At the r2SCAN on PBEsol geometries level, vacancies created by randomly removing Al atoms in cubic AlRu (Pm-3m, #221) (defect-to-lattice-site ratio 11.8:100, corresponding to 24% of the aluminum positions) (remark: run without spin, though such a defect may be magnetic) shows an approximate relative contribution of ruthenium to the PDOS at E_F of 100 % and an approximate relative contribution of aluminum to the PDOS at E_F of 0.0 %.

According to HSE06 + Boltzmann transport with a constant mean free path, orthorhombic GePdY (Imm2, #44) (r2SCAN-optimized geometry with lattice parameters a < c < b) (remark: the same calculation in r2SCAN missed its lab check; so anisotropic that a polycrystal's value can lie far from the mean) has a 1/(e·abs(mean R_H)) at 295 K of 1.52 ×10²² cm⁻³ and a carrier Hall mobility normalised to a mean free path of 1 nm at 295 K of 1.56 cm²/(V s).

According to DFT-r2SCAN, an O atom (bonded to 2 In and 2 Zn at 1.96 to 2.19 Å) in amorphous indium gallium zinc oxide with an atomic ratio of In:Ga:Zn = 1:1:4 (defect-free, melt-quenched sample 3) (remark: such values missed their lab check; a learned potential made the glass) has a ¹⁷O quadrupolar coupling constant C_Q of -2.52 MHz and a quadrupolar asymmetry parameter η_Q of 0.53.

According to r2SCAN+rVV10, the reaction O-H* + HfCl4 → O-HfCl3* + HCl (first ligand exchange) on hydroxylated monoclinic-phase HfO₂ (001), bridging OH site density 7.6 per nm² (lateral cell area of 1.06 nm²) (remark: the saddle covers only a later part of the step) has a transition-state interatomic distance of the H–Cl bond made in the reaction of 1.45 Å, a transition-state interatomic distance of the Hf–O bond made in the reaction of 2.04 Å, a d(O–H) at the TS (bond cleaved) of 1.41 Å, a d(Hf–Cl) at the TS (bond cleaved) of 3.37 Å and a lower bound on the magnitude of the imaginary frequency at the transition state of 553 cm⁻¹.

According to transition-state theory on r2SCAN-D4//PBE0-D3(BJ), the gas-phase reaction Lu(OiPr)3 → LuH(OiPr)2 + Me2CO (remark: not checked against measurements; the saddle lies below the separated products) has a decadic logarithm of k∞ in s⁻¹ at a temperature of 200 °C of -5.0, a decadic logarithm of k∞ in s⁻¹ at a temperature of 300 °C of -0.8 and a decadic logarithm of k∞ in s⁻¹ at a temperature of 400 °C of 2.2.

According to B2GP-PLYP-D3(BJ)//ωB97X-D3(BJ), the gas-phase dissociative electron attachment e⁻ + Ir(OMe)3 → Ir(OMe)2 + OCH3⁻ (remark: not checked against measurements; a ground state's spin is unsure) has a 0 K thermochemical threshold energy of 1.33 eV.

According to RPBE//r2SCAN+rVV10, the ligand transfer F* + Hacac → acac* + HF, which hands acac to a top Al atom (originally bonded to 2 O and 2 F) on fluorinated α-Al2O3(0001), with 10.2 F per nm² (1.37 nm² cell) (remark: not checked against measurements; the starting site has a lower form) has an adsorption energy of the reactant in the initial state, negative when bound of -0.51 eV, a reaction energy ΔE = E(separated products) − E(separated reactants) of -0.38 eV, a reaction energy from the separated reactants to the adsorbed products, before desorption of -0.49 eV and a product desorption energy of 0.11 eV.

At the DFT-HSE06 level, an O vacancy near the interface of amorphous Al2O3 on amorphous In3GaZn2O8 (2.6 Å into the amorphous In3GaZn2O8 from interface 1, at a site bonded to 3 In + 1 Zn) (remark: one site in one model; the glass itself may hold the carrier; the defect moves or rebonds away from this site; a lower structure may be missing; this method missed its lab check) shows a trap energy E_T − E_V for the +2/0 transition, with respect to the a-In₃GaZn₂O₈ valence band of 2.11 eV, a CTL (+2/0) depth below the a-In₃GaZn₂O₈ CBM of 0.16 eV, a trap energy E_T − E_V for the +2/0 transition, with respect to the a-Al₂O₃ valence band of 1.95 eV and a CTL (+2/0) depth below the a-Al₂O₃ CBM of 3.49 eV.

According to PBEsol on HSE06 geometries, substitutional Hg on the Ga site in monoclinic GaInO₄Zn (P2/m, #10) (Ga/Zn order: rows, defect charge: 0, electron spin S: 1/2, approx. point group: Cs) has a net unpaired spin on all gallium atoms combined of 0.00 electrons, a net unpaired spin on all mercury atoms combined of 0.18 electrons, a net unpaired spin on all indium atoms combined of 0.00 electrons, a net unpaired spin on all oxygen atoms combined of 0.79 electrons and a net unpaired spin on all zinc atoms combined of 0.03 electrons.

According to r2SCAN with HSE06 band edges, substitutional Mo on the Al site in rhombohedral AlF₃ (remark: less sure for a partly filled d or f shell; an unsure finite-size correction; the carriers may be the host's own; a charge may not be stable; the host's gap may be too narrow) has a (3+/2+) triple donor level above the valence band of 0.79 eV and a (3+/2+) triple donor level below the conduction band of 9.72 eV.

At the LAK on r2SCAN geometries level, an In atom (bonded to 6 O at 2.14 to 2.29 Å) in amorphous indium gallium zinc oxide with an atomic ratio of In:Ga:Zn = 3:1:2 (defect-free, melt-quenched sample 6) (remark: such values missed their lab check, which had only other elements; a learned potential made the glass) shows a ¹¹⁵In nuclear quadrupole coupling constant (C_Q) of 184 MHz.

At the DFT-HSE06 level, Co on Si's site in 4H-SiC (P63mc) (in its lowest form at each charge) (remark: the spin is unsure; not checked against measurements) shows a CTL (-1/-2) referenced to the valence band edge, cell volume changed hydrostatically by -1.5% of 1.927 eV, a CTL (-1/-2) referenced to the valence band edge, cell volume changed hydrostatically by +1.5% of 1.858 eV, a (-1/-2) charge transition level above the VBM at -2% biaxial strain in the (001) plane of 1.897 eV, a (-1/-2) charge transition level above the VBM at +2% biaxial strain in the (001) plane of 1.715 eV, an ε(-1/-2) − E_VBM for the lowest-energy orientation under [100] uniaxial stress at -1% strain of 1.855 eV and an ε(-1/-2) − E_VBM for the lowest-energy orientation under [100] uniaxial stress at +1% strain of 1.847 eV.